monoclinic digallium pentatelluride (No. 12); DFT-PBEsol; mean bond length between the Ga site and its 9 nearest neighbours 3.366 angstrom